Si(111), with one H on each top Si atom, etch step (*Si)2SiCl2 + Cl2(g) → (*Si)SiCl3 + *SiCl (Cl2 breaking the Si-Si back bond; once the site has reacted with 1 HCl), 1.15 nm² cell / r2SCAN+rVV10 / zero-point vibrational energy correction to the adsorption energy before reaction: 0.02 eV
wurtzite GaN with Y on 33.3% of the cation sites, (0001) film at +1% biaxial strain, one quasi-random Ga32Y16N48 cell / GGA-PBEsol (remark: not checked against measurements) / ε11^S (static, ⊥ c): 12.43 / low-frequency dielectric constant for E ∥ c, clamped cell: 16.78